DFT results

orthorhombic ordered Ga0.5Al0.5Sb0.75As0.25 (Fmm2) was studied in DFT-PBE, where its isotropic shear modulus μ (Hill approximation) equals 31.31 GPa, its polycrystalline Young's modulus (Hill) equals 77.88 GPa, its highest zone-center phonon frequency of the computed cell equals 327.0 cm⁻¹ and its ΔE_mix vs. P-4m2 GaAlAs2 and P-4m2 GaAlSb2 equals 14.26 meV per atom.

Within SevenNet-0 (machine-learned potential), monoclinic Nb3Ta2HfN6 (Cm) is found to have an isotropic shear modulus μ (Hill approximation) of 112.6 GPa, a polycrystalline Young's modulus (Hill) of 300.9 GPa and a highest zone-center phonon frequency of the computed cell of 628.1 cm⁻¹.

Within SevenNet-0 (machine-learned potential), CaMgNi4O8 (I-4) is found to have an isotropic shear modulus μ (Hill approximation) of 20.87 GPa, a polycrystalline Young's modulus (Hill) of 58.97 GPa, a highest zone-center phonon frequency of the computed cell of 590.0 cm⁻¹, a Hill-averaged Poisson ratio of 0.413, a polycrystalline longitudinal elastic wave velocity vl of 5.515 km s⁻¹ and a transverse elastic wave velocity in the polycrystal of 2.127 km s⁻¹.

Within PET-MAD-S 1.6+D3(BJ) (machine-learned potential), monoclinic ordered ZnS0.5Se0.25Te0.25 (Cm) is found to have an isotropic shear modulus μ (Hill approximation) of 30.69 GPa and a polycrystalline Young's modulus (Hill) of 79.65 GPa.